First-principles data

- B2CSe (I-42d), on the lattice of B2CS: DFT-r2SCAN (remark: doubtful) static permittivity 9.4
- V3N (#182), at the lattice parameters of Fe3N: DFT-PBEsol density of states within about 0.2 eV of the Fermi level 1.088 states/eV per atom
- Hf3ZrN (#221): MACE-MPA-0 (machine-learned potential) longitudinal speed of sound in a polycrystal 4.365 km/s, transverse speed of sound in a polycrystal 2.252 km/s, elastic Debye temperature 285.2 K
- In4LaCd (P4/mmm): DFT-PBEsol lowest optical phonon at the zone centre (negative if imaginary) 41.91 cm⁻¹
- KInO2 (#164): DFT-HSE06 computed band gap 3.75 eV
- MgP (#139): B1WC computed band gap 0.79 eV
- ScAl4Sb4P (I-4): DFT (LDA) volume 27.4 Å³ per atom
- Rh2Ni2MgIn3 (#69): DFT-r2SCAN density 9.263 g/cm³, mean distance to the nearest neighbour 2.712 Å, lattice constant a 6.201 Å, lattice constant b 8.900 Å, lattice constant c 8.990 Å, mean distance from Mg to its 8 nearest neighbours 2.721 Å